DFT results

hexagonal AlTi6Si (10-10) surface in P-6m2, outermost layer 2 Ti, subsurface TiAl and, on the other side, outermost layer 2 Ti, subsurface TiSi / r2SCAN / mean surface energy 2.23 J/m² / mean tensile surface stress averaged over directions 1.6 N/m
La2InGe2 in P4/mbm, (110) surface, ending in La over 2 In and, on the other side, ending in Ge over La2Ge2 / r2SCAN / mean surface energy 0.90 J/m² / mean tensile surface stress averaged over directions 1.4 N/m
orthorhombic Al3Zr2 (111) surface in Fdd2, outermost layer Al, subsurface Al and Zr and, on the other side, outermost layer ZrAl, subsurface Zr / r2SCAN / mean surface energy 1.95 J/m² / mean tensile surface stress averaged over directions 1.6 N/m
tetragonal In5RhLa (100) surface in P4/mmm, outermost layer 3 In, subsurface LaRhIn2 and, on the other side, outermost layer LaRhIn2, subsurface 3 In / r2SCAN / mean surface energy 0.94 J/m² / mean tensile surface stress averaged over directions 1.3 N/m
SnGe in P63mc, (10-11) surface, ending in Sn over Ge / r2SCAN / mean surface energy 0.91 J/m² / mean tensile surface stress averaged over directions 0.9 N/m
triclinic NiCu4Si2S7 (102) surface in P1, outermost layer 1.5 Cu (out of Cu4NiSi2), subsurface 7 S and, on the other side, outermost layer Cu2.5NiSi2 (out of Cu4NiSi2), subsurface 7 S / r2SCAN / mean surface energy 0.60 J/m² / mean tensile surface stress averaged over directions 0.7 N/m
rhombohedral Y8SiSe4S3 (01-12) surface in R-3m, outermost layer 2 Y, subsurface Se2S2 and, on the other side, outermost layer Y4SiSe2S, subsurface 2 Y / r2SCAN / mean surface energy 0.70 J/m² / mean tensile surface stress averaged over directions 1.5 N/m
tetragonal Al2InCa5 (110) surface in I4/mcm, outermost layer a half layer of Ca, subsurface Ca2In2 and, on the other side, outermost layer a half layer of Ca, subsurface Al / r2SCAN / mean surface energy 0.80 J/m² / mean tensile surface stress averaged over directions 0.2 N/m
skutterudite Ru4LaAs12 (211) surface, outermost layer As, subsurface LaRu (out of LaRu2) and As and, on the other side, outermost layer Ru (out of LaRu2), subsurface As / r2SCAN / mean surface energy 1.42 J/m² / mean tensile surface stress averaged over directions 0.1 N/m
tetragonal Zn2CdMgS4 (110) surface in I-42m, outermost layer Zn2S2, subsurface MgCdS2 and, on the other side, outermost layer MgCdS2, subsurface Zn2S2 / r2SCAN / mean surface energy 0.55 J/m² / mean tensile surface stress averaged over directions 0.2 N/m
Mg2B24C in P-4n2, (001) surface, ending in Mg over 2 B and, on the other side, ending in 2 B over 10 B / r2SCAN / mean surface energy 3.22 J/m² / mean tensile surface stress averaged over directions 1.6 N/m
orthorhombic Al10Fe2Th (110) surface in Cmcm, outermost layer 2 Al, subsurface Al and, on the other side, outermost layer 3 Al, subsurface 2 Al / r2SCAN / mean surface energy 1.53 J/m² / mean tensile surface stress averaged over directions 1.7 N/m
orthorhombic FeLa3O7 (110) surface in Cmcm, outermost layer a half layer of O, subsurface LaO2 and, on the other side, outermost layer a half layer of O, subsurface 2 O / r2SCAN / mean surface energy 0.98 J/m² / mean tensile surface stress averaged over directions 0.4 N/m
Ba8NiPdAu2 in P2/m, (001) surface, ending in 2 Ba over NiPd and, on the other side, ending in 2 Ba over 2 Au / r2SCAN / mean surface energy 0.50 J/m² / mean tensile surface stress averaged over directions 0.4 N/m
filled skutterudite Ru4SrSb12 (110) surface, outermost layer a half layer of Sb, subsurface Ru2Sb2 and, on the other side, outermost layer a half layer of Sb, subsurface Sb / r2SCAN / mean surface energy 1.03 J/m² / mean tensile surface stress averaged over directions 0.3 N/m
monoclinic TiCr2Te4 (001) surface in C2/m, outermost layer Cr, subsurface Te and, on the other side, outermost layer Te, subsurface Ti / r2SCAN+rVV10 / mean surface energy 0.86 J/m² / mean tensile surface stress averaged over directions 0.5 N/m
epsilon-iron monosilicide (111) surface in P213, outermost layer a half layer of Fe, subsurface Si and, on the other side, outermost layer a half layer of Fe, subsurface 3 Si / r2SCAN / mean surface energy 2.28 J/m² / mean tensile surface stress averaged over directions 1.4 N/m
CaCu5-type lanthanum pentanickel (10-10) surface in P6/mmm, outermost layer Ni, subsurface 2 Ni and, on the other side, outermost layer LaNi, subsurface Ni / r2SCAN / mean surface energy 1.84 J/m² / mean tensile surface stress averaged over directions 1.6 N/m
orthorhombic Y3AsO6 (110) surface in Cmc21, outermost layer O, subsurface As and, on the other side, outermost layer Y, subsurface O / r2SCAN / mean surface energy 0.79 J/m² / mean tensile surface stress averaged over directions 0.6 N/m
rhombohedral Mg2B (10-11) surface in R3m, outermost layer B, subsurface Mg and, on the other side, outermost layer Mg, subsurface Mg and Mg / r2SCAN / mean surface energy 1.11 J/m² / mean tensile surface stress averaged over directions 0.8 N/m
Cu2Ga2Te3Se in C2, (11-1) surface, ending in GaTe over CuTe and, on the other side, ending in CuGaTeSe over CuTe / r2SCAN+rVV10 / mean surface energy 0.50 J/m² / mean tensile surface stress averaged over directions 0.5 N/m
tetragonal ordered Cd0.5Zn0.5Se (100) surface in P-4m2, outermost layer ZnSe, subsurface CdSe and, on the other side, outermost layer CdSe, subsurface ZnSe / r2SCAN+rVV10 / mean surface energy 0.50 J/m² / mean tensile surface stress averaged over directions 0.4 N/m
orthorhombic Cu4Y3Si4 (001) surface in Immm, outermost layer Y, subsurface 2 Cu and, on the other side, outermost layer YSi2, subsurface Y / r2SCAN / mean surface energy 1.67 J/m² / mean tensile surface stress averaged over directions 1.6 N/m
orthorhombic Mg3Y2La3 (013) surface in Immm, outermost layer Mg, subsurface Mg and Mg and, on the other side, outermost layer Y, subsurface La / r2SCAN / mean surface energy 0.92 J/m² / mean tensile surface stress averaged over directions 0.9 N/m
CrFe2Rh in I4/mmm, (001) surface, ending in 2 Fe over CrRh and, on the other side, ending in CrRh over 2 Fe / r2SCAN / mean surface energy 2.33 J/m² / mean tensile surface stress averaged over directions 2.0 N/m
orthorhombic WTa (110) surface in Cmmm, outermost layer W, subsurface Ta and, on the other side, outermost layer Ta, subsurface W / r2SCAN / mean surface energy 3.41 J/m² / mean tensile surface stress averaged over directions 3.0 N/m
tetragonal Pt3MnLa2Si4 (001) surface in P-4m2, outermost layer a half layer of La, subsurface Pt, 2 Si, Pt, La and Si and, on the other side, outermost layer a half layer of La, subsurface Si / r2SCAN / mean surface energy 1.64 J/m² / mean tensile surface stress averaged over directions 0.6 N/m
Zr5C3As2 in R-3m, (0001) surface, ending in half a plane of As over Zr and C / r2SCAN / mean surface energy 1.95 J/m² / mean tensile surface stress averaged over directions 4.0 N/m
hexagonal cesium lead carbonate fluoride (CsPb(CO3)F) in P-6m2, (10-10) surface, outermost layer PbF, subsurface O and, on the other side, outermost layer Cs, subsurface 2 O / r2SCAN / mean surface energy 0.29 J/m² / mean tensile surface stress averaged over directions 0.9 N/m
orthorhombic RhNdSi2 (010) surface in Cmcm, outermost layer Rh, subsurface 2 Si and, on the other side, outermost layer Nd, subsurface Si / r2SCAN / mean surface energy 1.67 J/m² / mean tensile surface stress averaged over directions -0.7 N/m
orthorhombic diiron boride (Fe2B) in Fddd, (001) surface, outermost layer 2 Fe, subsurface Fe and, on the other side, outermost layer Fe, subsurface 2 B / r2SCAN / mean surface energy 3.00 J/m² / mean tensile surface stress averaged over directions 2.2 N/m
orthorhombic InCo2Y2 (001) surface in Cmmm, outermost layer 2 Y, subsurface Co2In and, on the other side, outermost layer Co2In, subsurface 2 Y / r2SCAN / mean surface energy 1.48 J/m² / mean tensile surface stress averaged over directions 0.4 N/m